NaSi in C2/c, +0.8% biaxial strain in the (001) plane; PBEsol; largest Si–ligand distance in the first coordination shell: 2.484 Å; strain component in the direction normal to (001): -0.664 %
MnP-type NiSi, (001) plane strained biaxially by -1.6%; PBEsol; largest Si–ligand distance in the first coordination shell: 2.619 Å; strain component in the direction normal to (001): 1.714 %
TiSi2O6 in C222; PBE; largest Si–ligand distance in the first coordination shell: 1.634 Å
MoPt2Si3 in Pmc21; r2SCAN; largest Si–ligand distance in the first coordination shell: 2.730 Å